Calculated properties

CaTiF6 (space group Fm-3m), (001) surface, 8.2 Å film | r2SCAN+D3(BJ) | electron affinity (EA): 4.7 eV